DFT results

rutile tin(IV) oxide, Zn_Sn–V_O pair, in its lowest form at each charge by HSE (remark: not checked against measurements) -> ΔE_form at ε_vol = -1.5% (hydrostatic), q = +2, EF at VBM 39 meV, ΔE_form at ε_vol = +1.5% (hydrostatic), q = +2, EF at VBM -62 meV, formation energy at -2% (001) biaxial strain relative to the unstrained crystal, charge state +2, Fermi level at the valence band maximum -141 meV, formation energy at +2% (001) biaxial strain relative to the unstrained crystal, charge state +2, Fermi level at the valence band maximum -15 meV, E_form(ε = -1%) − E_form(ε = 0), uniaxial σ ∥ [100], q = +2, EF = EV, lowest-energy orientation -47 meV, E_form(ε = +1%) − E_form(ε = 0), uniaxial σ ∥ [100], q = +2, EF = EV, lowest-energy orientation -35 meV
hafnium zirconate (HfZrO4) (Pc), Sc_Hf–W_Hf pair, an ordered alloy, in its lowest form at each charge by HSE (remark: the supercell may bias an open shell's anisotropy; not checked against measurements) -> formation energy change ΔE_form of the defect in charge state 0 for a -1.5% hydrostatic change in cell volume -87 meV, formation energy change ΔE_form of the defect in charge state 0 for a +1.5% hydrostatic change in cell volume 74 meV, ΔE_form (-2% biaxial strain, (001) plane, q = 0) -199 meV, ΔEf (q = 0) at -1% strain under uniaxial stress along [100] -28 meV, ΔEf (q = 0) at +1% strain under uniaxial stress along [100] 18 meV
wurtzite aluminium nitride (P6_3mc), Ca_Al–Zr_Al pair, in its lowest form at each charge by HSE (remark: not checked against measurements) -> ΔE_form at ε_vol = -1.5% (hydrostatic), q = +1, EF at VBM 401 meV, ΔE_form at ε_vol = +1.5% (hydrostatic), q = +1, EF at VBM -392 meV, formation energy at -2% (001) biaxial strain relative to the unstrained crystal, charge state +1, Fermi level at the valence band maximum 814 meV, formation energy at +2% (001) biaxial strain relative to the unstrained crystal, charge state +1, Fermi level at the valence band maximum -844 meV, E_form(ε = -1%) − E_form(ε = 0), uniaxial σ ∥ [100], q = +1, EF = EV, lowest-energy orientation 128 meV, E_form(ε = +1%) − E_form(ε = 0), uniaxial σ ∥ [100], q = +1, EF = EV, lowest-energy orientation -170 meV
MgO (Fm-3m), Rh on Mg's site, in its lowest form at each charge by HSE (remark: the supercell may bias an open shell's anisotropy; not checked against measurements) -> ΔE_form at ε_vol = -1.5% (hydrostatic), q = -1, EF at VBM 143 meV, ΔE_form at ε_vol = +1.5% (hydrostatic), q = -1, EF at VBM -138 meV, strain-induced change in formation energy of the defect in charge state -1 with the Fermi level at the valence band maximum, most favourable orientation, (001) biaxial strain of -2% 220 meV, strain-induced change in formation energy of the defect in charge state -1 with the Fermi level at the valence band maximum, most favourable orientation, (001) biaxial strain of +2% -268 meV, E_form(ε = -1%) − E_form(ε = 0), uniaxial σ ∥ [110], q = -1, EF = EV, lowest-energy orientation 27 meV, E_form(ε = +1%) − E_form(ε = 0), uniaxial σ ∥ [110], q = -1, EF = EV, lowest-energy orientation -107 meV